{"compound": "MgSi2O5", "space_group": "Cmcm, #63", "method": "HSE", "calculated bandgap [eV]": 6.26}
{"compound": "PtGaAgZn", "space_group": "P4mm, #99", "method": "PET-MAD-S 1.6 (machine-learned potential)", "lowest zone-center optical phonon frequency (negative if imaginary) [cm^-1]": 52.82}
{"compound": "Ge3Sn6C", "space_group": "R3m, #160", "method": "r²SCAN", "remark": "without LO-TO splitting", "maximum zone-center phonon frequency (no LO-TO splitting) [cm^-1]": 532}
{"compound": "CdPbSe2", "space_group": "P4/mmm, #123", "method": "vdW-DF2", "density of states within about 0.2 eV of the Fermi energy [states/eV per atom]": 0.212, "⟨v_F⟩ [10⁵ m/s]": 4.694, "modulus of rigidity (Hill average) [GPa]": 22.93, "Hill-averaged Young's modulus [GPa]": 58.92, "single-crystal elastic constant C11 [GPa]": 75.85, "single-crystal elastic constant C12 [GPa]": 40.60}